Calculated properties

Within r2SCAN+D4, WSF4 in I4mm is found to have a polar well depth of 158.0 meV per atom and a polarisation switching energy barrier Eb of 158.0 meV per atom. the silver zinc scandium sulfide AgZnScS3 in R3m was studied in DFT (r2SCAN), where its polar well depth equals 0.5 meV per atom and its polarisation switching energy barrier Eb equals 4.0 meV per atom. the bismuth gallium oxide BiGaO3 in Cm was studied in DFT (r2SCAN), where its polar well depth equals 189.7 meV per atom and its polarisation switching energy barrier Eb equals 189.7 meV per atom. Within r2SCAN+rVV10, an upper bound, NbReO6 in I4 is found to have a polar well depth of 25.6 meV per atom and a polarisation switching energy barrier Eb of 25.6 meV per atom. the lead mercury iodide PbHgI4 in P1 was studied in r2SCAN+rVV10, where its polar well depth equals 2.9 meV per atom and its polarisation switching energy barrier Eb equals 2.9 meV per atom. ordered Cs0.4Li0.6Br in C2/m was studied in r2SCAN+rVV10, where its polar well depth equals 0.0 meV per atom and its polarisation switching energy barrier Eb equals 0.0 meV per atom. Within r2SCAN, an upper bound, the radium niobium oxide Ra2Nb2O7 in Cmc21 is found to have a polar well depth of 13.5 meV per atom and a polarisation switching energy barrier Eb of 13.5 meV per atom. the bismuth cadmium selenide Bi4CdSe7 in P-3m1 was studied in vdW-DF3-opt2, where its polar well depth equals 0.0 meV per atom and its polarisation switching energy barrier Eb equals 0.0 meV per atom. Within r2SCAN+rVV10, β-GaO(OH) in Pmn21 is found to have a polar well depth of 12.9 meV per atom and a polarisation switching energy barrier Eb of 12.9 meV per atom.